{"compound": "Hg3Al2Cl8 (mercury aluminum chloride)", "space_group": "P-1", "system": "anion: Cl", "method": "r2SCAN+D4", "reaction energy for hydrolysis to HCl [eV per H₂O]": -0.53}